The vacancy-Si pair (Vac_Ga–Si_Ga) in wurtzite gallium mononitride (P63mc) (total magnetic moment 1 μB for q = +1 and 2 μB for q = 0) was studied in DD-r2SCAN (remark: the spin is unsure; may be a broken-symmetry spin state; such values missed their lab check), where its relaxation energy in charge state +1, from the equilibrium geometry of charge state 0 equals 0.64 eV, its Huang–Rhys factor for lattice relaxation after the charge-state change 0 → +1, evaluated in charge state +1 equals 16, its accepting-mode phonon energy ħΩ for charge state +1, along the +1/0 configuration coordinate equals 36 meV, its relaxation energy in charge state 0, from the equilibrium geometry of charge state +1 equals 0.56 eV, its Huang–Rhys factor for lattice relaxation after the charge-state change +1 → 0, evaluated in charge state 0 equals 13 and its accepting-mode phonon energy ħΩ for charge state 0, along the +1/0 configuration coordinate equals 36 meV.